First-principles data

formula	system	functional	remark	result
layered hexagonal ZnS, held flat	unstrained	r²SCAN+rVV10	-	effective coordination number of Zn 3.3; mean bond length of Zn 2.297 Å; effective coordination number of S 3.3; mean bond length of S 2.297 Å
layered hexagonal phase of ZnO with a cadmium cation fraction of 8.33%, constrained to stay flat	+1% biaxial strain relative to the wurtzite phase's (0001) plane, one Zn$_{44}$Cd$_{4}$O$_{48}$ SQS cell	r²SCAN+rVV10	-	effective coordination number of Zn 3.3; mean bond length of Zn 1.900 Å; effective coordination number of Cd 4.1; mean bond length of Cd 2.138 Å; effective coordination number of O 3.2; mean bond length of O 1.910 Å
cerium-doped, cation-deficient Zn$_{0.67}$Mg$_{0.33}$O, hexagonal BN-like polymorph with planarity enforced, 2.08% dopant and 2.08% compensating vacancies on cation sites	no applied stress, one SQS realization with cell contents Zn$_{30}$Mg$_{16}$CeO$_{48}$	r²SCAN+rVV10	-	effective coordination number of Zn 4.6; mean bond length of Zn 2.035 Å; effective coordination number of Mg 4.7; mean bond length of Mg 2.028 Å; effective coordination number of Ce 3.9; mean bond length of Ce 2.160 Å
rock-salt CaO with 1 Zn for Ca in 16 formula units	stress-free, space group I4mm	r²SCAN+rVV10	not checked against measurements; functionals give different space groups	effective coordination number of Zn 6; largest displacement of Zn from its ideal site 0.02 Å; largest displacement of O from its ideal site 0.07 Å
layered hexagonal phase of ZnO with a calcium cation fraction of 25%, constrained to stay flat	0% biaxial strain relative to the wurtzite phase's (0001) plane, one Zn$_{36}$Ca$_{12}$O$_{48}$ SQS cell	r²SCAN+rVV10	-	effective coordination number of Zn 3.4; mean bond length of Zn 1.930 Å; effective coordination number of Ca 4.7; mean bond length of Ca 2.215 Å; effective coordination number of O 3.3; mean bond length of O 1.975 Å
layered hexagonal (held flat) Zn0.67Mg0.33O with Zr on 2.08% of the cation sites and compensating vacancies on 2.08% of the cation sites	stress-free, one quasi-random Zn30Mg16ZrO48 cell	r²SCAN+rVV10	-	effective coordination number of Zn 4.5; mean bond length of Zn 2.029 Å; effective coordination number of Mg 4.6; mean bond length of Mg 2.020 Å; effective coordination number of Zr 4.9; mean bond length of Zr 2.021 Å
Na-In co-doped h-BN-like ZnO (4.17% Na, 4.17% In of cation sites), constrained to be planar	no applied stress, one SQS realization with cell contents Zn$_{44}$Na$_{2}$In$_{2}$O$_{48}$	r²SCAN+rVV10	-	effective coordination number of Zn 4.4; mean bond length of Zn 2.026 Å; effective coordination number of Na 4.8; mean bond length of Na 2.220 Å; effective coordination number of In 4.9; mean bond length of In 2.107 Å